Computed values

- ZrMo₃S₂Te₆ (No. 156), using the TiMo₃S₂Te₆ cell parameters: HSE06 hybrid DFT electronic density of states near the Fermi level (within about 0.4 eV) 0.247 states/eV per atom
- Nb₃Mn₅Co₃Al (No. 156): r2SCAN meta-GGA a 4.722 Å, unit-cell parameter c 7.717 Å, volumetric mass density 8.439 g/cm^3, average nearest-neighbor distance 2.452 Å
- La₂Lu₂SiGeO (No. 63): SevenNet-l3i5 (machine-learned potential) average volume per atom 23.2 A^3/atom
- Y6N5F (C2/m), +2% biaxial strain in the (001) plane: DFT (PBEsol) average volume per atom 14.7 A^3/atom